Calculated properties

| Formula | Space group | Functional | Calculated band gap of a free layer [eV] |
|---|---|---|---|
| 2H-MoSeS | P63mc | r2SCAN+D4 | 1.64 |